Relaxed structures from a DFT study of the reaction N2H4* → NH2NH* + H* on Rh(211) precovered with 1.7 (Cp) per nm²

They can include metastable forms and reference structures, such as a clean host or a free molecule. Learned potentials proposed many of the starting structures, and made any amorphous part.

A slab (C15H15Rh120), relaxed in rev-vdW-DF2 with the first 60 atoms held:
150
Lattice="13.4753 0 0 -2.6951 13.2031 0 0 0 25" pbc="T T F"
Rh 6.738 0 6
Rh -0.27 1.32 6
Rh 6.199 2.641 6
Rh -0.808 3.961 6
Rh 5.66 5.281 6
Rh -1.347 6.601 6
Rh 5.121 7.922 6
Rh -1.887 9.242 6
Rh 4.582 10.562 6
Rh -2.426 11.883 6
Rh 2.156 0.44 6.778
Rh 8.624 1.76 6.778
Rh 1.617 3.081 6.778
Rh 8.085 4.401 6.778
Rh 1.078 5.721 6.778
Rh 7.546 7.042 6.778
Rh 0.539 8.362 6.778
Rh 7.007 9.682 6.778
Rh 0 11.002 6.778
Rh 6.468 12.323 6.778
Rh 11.05 0.88 7.556
Rh 4.043 2.2 7.556
Rh 10.511 3.521 7.556
Rh 3.504 4.841 7.556
Rh 9.972 6.161 7.556
Rh 2.965 7.482 7.556
Rh 9.433 8.802 7.556
Rh 2.426 10.122 7.556
Rh 8.894 11.443 7.556
Rh 1.887 12.763 7.556
Rh 0 0 8.334
Rh 6.468 1.32 8.334
Rh -0.539 2.641 8.334
Rh 5.929 3.961 8.334
Rh -1.078 5.281 8.334
Rh 5.39 6.601 8.334
Rh -1.617 7.922 8.334
Rh 4.851 9.242 8.334
Rh -2.156 10.562 8.334
Rh 4.312 11.883 8.334
Rh 8.894 0.44 9.112
Rh 1.887 1.76 9.112
Rh 8.355 3.081 9.112
Rh 1.347 4.401 9.112
Rh 7.816 5.721 9.112
Rh 0.808 7.042 9.112
Rh 7.277 8.362 9.112
Rh 0.27 9.682 9.112
Rh 6.738 11.002 9.112
Rh -0.269 12.323 9.112
Rh 4.312 0.88 9.89
Rh 10.78 2.2 9.89
Rh 3.773 3.521 9.89
Rh 10.241 4.841 9.89
Rh 3.234 6.161 9.89
Rh 9.702 7.482 9.89
Rh 2.695 8.802 9.89
Rh 9.163 10.122 9.89
Rh 2.156 11.443 9.89
Rh 8.624 12.763 9.89
Rh 13.183 1.316 10.658
Rh 6.18 2.641 10.654
Rh 12.646 3.962 10.664
Rh 5.646 5.282 10.661
Rh 12.115 6.6 10.664
Rh 5.111 7.92 10.669
Rh 11.572 9.233 10.668
Rh 4.568 10.557 10.66
Rh 11.035 11.881 10.654
Rh 4.026 13.196 10.655
Rh 2.13 0.435 11.388
Rh 8.594 1.754 11.398
Rh 1.583 3.086 11.397
Rh 8.058 4.411 11.412
Rh 1.061 5.731 11.414
Rh 7.538 7.038 11.419
Rh 0.526 8.345 11.413
Rh 6.992 9.685 11.427
Rh -0.024 10.984 11.396
Rh 6.448 12.292 11.426
Rh 11.047 0.862 12.191
Rh 4.033 2.208 12.173
Rh 10.51 3.532 12.192
Rh 3.501 4.863 12.197
Rh 9.975 6.165 12.193
Rh 2.969 7.483 12.196
Rh 9.438 8.8 12.221
Rh 2.431 10.101 12.198
Rh 8.894 11.439 12.184
Rh 1.882 12.751 12.174
Rh 6.444 1.32 13.026
Rh 12.929 2.635 13.034
Rh 5.914 3.965 13.037
Rh -1.073 5.289 13.033
Rh 5.392 6.604 13.033
Rh -1.615 7.923 13.04
Rh 4.846 9.242 13.027
Rh -2.159 10.571 13.027
Rh 4.297 11.877 13.024
Rh 10.78 13.197 13.037
Rh 8.849 0.461 13.666
Rh 1.868 1.746 13.692
Rh 8.325 3.049 13.67
Rh 1.333 4.364 13.68
Rh 7.253 8.36 13.668
Rh 0.243 9.71 13.682
Rh -0.292 12.331 13.692
Rh 7.756 5.688 13.817
Rh 0.758 7.032 13.827
Rh 6.676 11.003 13.895
Rh 4.253 0.867 14.408
Rh 10.719 2.19 14.394
Rh 3.72 3.472 14.41
Rh 9.156 10.136 14.445
Rh 2.088 11.464 14.41
Rh 10.184 4.796 14.465
Rh 3.177 6.122 14.475
Rh 9.627 7.451 14.479
Rh 2.627 8.815 14.478
Rh 8.568 12.798 14.469
C 7.891 5.626 15.976
C 0.89 7.056 15.99
C 6.854 10.352 16.031
C 6.358 11.694 15.984
H 5.309 11.973 16.096
H 6.857 5.382 16.247
H 6.222 9.474 16.177
C 8.989 4.676 16.266
C 1.96 6.072 16.274
H -0.15 6.842 16.264
C 8.447 6.964 16.254
C 1.485 8.38 16.276
C 7.476 12.604 16.309
C 8.296 10.389 16.35
H 7.808 7.797 16.54
C 8.65 11.8 16.512
H 8.804 3.64 16.553
H 1.747 5.043 16.564
C 10.177 5.417 16.576
C 3.172 6.778 16.578
C 9.842 6.841 16.575
C 2.878 8.21 16.578
H 0.884 9.243 16.566
H 10.009 0.386 16.751
H 8.768 9.624 16.974
H 9.556 12.133 17.017
H 11.068 5.011 17.058
H 4.048 6.347 17.065
H 10.449 7.597 17.076
H 3.511 8.95 17.07
